First-principles data

## beta-CeS₂
r²SCAN results
Ce-5d N(EF) per eV per Ce atom: 0.003
Ce-4f N(EF) per eV per Ce atom: 0.099
S-3p N(EF) per eV per S atom: 0.001

## intermetallic Y₂Ni₄Ga₃Sn (P4̄m2, no. 115)
r²SCAN results
gallium 4p occupation number per atom: 2.5
mean energy of the filled gallium 4p states measured from the Fermi level: -2.91 eV
tin 5s occupation number per atom: 1.3
mean energy of the filled tin 5s states measured from the Fermi level: -8.11 eV
tin 5p occupation number per atom: 2.9
mean energy of the filled tin 5p states measured from the Fermi level: -3.60 eV

## C₁₄H₂₀O₃ (P1̄, no. 2)
r2SCAN+rVV10 results
mean atoms-in-molecules (AIM) basin volume for C: 8.1 Å3
mean atoms-in-molecules (AIM) basin volume for H: 6.8 Å3
mean atoms-in-molecules (AIM) basin volume for O: 15.1 Å3

## MoO2Te (P-1)
r2SCAN+U results
elastic constant C11: 171 GPa
elastic constant C12: 105 GPa
elastic constant C13: 113 GPa
elastic constant C22: 194 GPa
elastic constant C23: 97.5 GPa
elastic constant C33: 238 GPa

## C3H2F3N (P212121)
r2SCAN+rVV10 results
calculated band gap Eg: 6.77 eV

## Na₃PO₂S₂ (Pbca, no. 61)
r²SCAN results
phosphorus 3p occupation number per atom: 1.7
VBM-referenced center of mass of the occupied P 3p partial DOS: -5.98 eV
oxygen 2p occupation number per atom: 5.1
VBM-referenced center of mass of the occupied O 2p partial DOS: -3.33 eV
sulfur 3p occupation number per atom: 4.9
VBM-referenced center of mass of the occupied S 3p partial DOS: -1.32 eV

## ordered CuAlSe₁.₅S₀.₅ (C2, no. 5)
r²SCAN results
electric field gradient Vzz at Cu: -1.40 ×10²¹ V/m²
quadrupole asymmetry parameter for copper: 0.80
Cu NQCC (absolute value): 7.44 MHz
highest nuclear quadrupole resonance frequency of copper: 4.10 MHz
electric field gradient Vzz at Al: -0.29 ×10²¹ V/m²
quadrupole asymmetry parameter for aluminum: 0.23

## cobalt nickel germanide Co₂NiGe₂ (Pmma, no. 51)
r²SCAN results
plasma energy: 4.12 eV
rms Fermi velocity ⟨v_F²⟩^(1/2): 4.21 ×10⁵ m/s
resistivity–mean free path product (ρλ): 12.7 ×10⁻¹⁶ Ω m²
ħω_p,min: 2.50 eV
largest principal value of ωp: 6.14 eV
ρλ product along the best axis: 6.08 ×10⁻¹⁶ Ω m²